r2SCAN predicts that YPd<sub>14</sub>Sb (P4/mmm) has a bare conduction-electron plasma energy E<sub>p</sub> of 3.24 eV, a minimum principal-axis bare plasma energy ħω_p,min of 2.90 eV, a plasmonic figure of merit −ε′/ε″ at 633 nm of 0.45, a solar absorptance α<sub>s</sub> (opaque) of 35 %, a luminous transmittance T<sub>lum</sub> for a 10 nm thin film of 26 % and a bandwidth of hyperbolic dispersion of 0.00 eV.